Crystal	Symmetry	Case	Method	Remark	Surface energy [J/m^2]	measured
LaPd4B	Pnma	(015) surface	r2SCAN meta-GGA	-	1.43	-
Cu2GaAlS4	I-4	(100) surface	r2SCAN meta-GGA	-	0.99	-
Cs3SbSe3	P213	(211) surface	r²SCAN+rVV10	perhaps lowered by a distortion	0.30	-
VMn	Pm-3m	(221) surface	r2SCAN meta-GGA	-	2.52	-
Ho5Pt4	Pnma	(100) surface	r2SCAN meta-GGA	-	1.16	-
Gd2Th2UO10	C2/m	(31-1) surface	r2SCAN meta-GGA	-	0.86	-
pyrite-type SiO2	Pa-3	(210) surface	r2SCAN meta-GGA	-	0.35	SiO2 (amorphous): mean surface energy = 0.27 J/m² (surface enthalpy)
Ni2Pt9CuZn3Al	Pmmm	(021) surface	r2SCAN meta-GGA	-	1.85	-
K2SbOF5	Cm	(001) surface	r²SCAN+rVV10	-	0.30	-
CuMnS2	I-42d	(213) surface	r2SCAN meta-GGA	-	0.62	-
Cu2GaAlTe4	I-4	(100) surface	r²SCAN+rVV10	-	0.86	-
Mo3Sb	Pm-3n	(100) surface	DFT (PBEsol)	-	1.88	-
Ti3MoN4	Cmmm	(100) surface	r2SCAN meta-GGA	-	1.33	-
Ta4PtZn2	Cmmm	(111) surface	r2SCAN meta-GGA	-	2.57	-
MgPtGe	P-62m	(10-11) surface	DFT (PBEsol)	-	1.11	-
Ti2FeCo3GaGe	P4/nmm	(100) surface	r2SCAN meta-GGA	-	2.25	-